With RPBE//r²SCAN+rVV10, we obtain for the removal of one surface atom as SiF4(g) on H-terminated Si(111) surface, one H atop each top Si atom, after F substitution of 5.2 H nm⁻² (1.15 nm² cell) (remark: not checked against measurements; an upper bound) a removal energy (at the easiest site found, with any ligands taken from the surface) of 4.25 eV.
Calculations on N on O's site in amorphous InGaZnO4 (mean over 3 sites with 3 In + 1 Ga around the replaced O) with HSE (remark: a learned potential made the glass; not checked against measurements, and a related check on crystals missed; a single hole may be bound too weakly) yield an effective correlation energy U of -0.19 eV.
Calculations on a near-interface N dangling bond with mixed back bonds (two Si, one Ga) for Si3N4 on polar-oriented Al0.25Ga0.75N (1.1 Å into the amorphous Si3N4 from interface 1, the metal face, (0001), of Al0.25Ga0.75N against Si3N4, Fermi level at the VBM of Al0.25Ga0.75N, against H2 molecules) with HISS (remark: one site in one model; not checked against measurements) yield a formation energy from the H-passivated site (charge +1) of 0.24 eV, a formation energy from the H-passivated site (charge 0) of 2.06 eV and a formation energy from the H-passivated site (charge -1) of 4.20 eV.
With HSE06 ΔSCF on r²SCAN+rVV10 geometries, we obtain for an F atom (bonded to Hf; accepting an H bond from O) of intact adsorbed HfF4 on amorphous HfO2 surface with OH at an areal density of 6.7 nm⁻² (coverage 0.84 per nm²) (remark: its lab check passed, but had no case like this; one small patch, and a learned potential made the glass) a core-level F 1s binding energy (from the vacuum level of the adsorbate-free surface, calibrated to one measured line) of 689.25 eV.